Calculated properties

Calculations on rock-salt PbTe (-0.5% (001) biaxial strain) with LDA yield an energy relative to the unstrained cell of 0.741 meV/atom and a mean in-plane stress, positive in tension of -0.744 GPa. With PET-OMat-S (machine-learned potential), we obtain for hafnium tantalum niobium nitride (HfTaNbN3) (space group Imm2, orthorhombic) (+1.2% strain applied along the [001] axis) an energy relative to the unstrained cell of 1.395 meV/atom and a uniaxial stress, positive in tension of 3.179 GPa.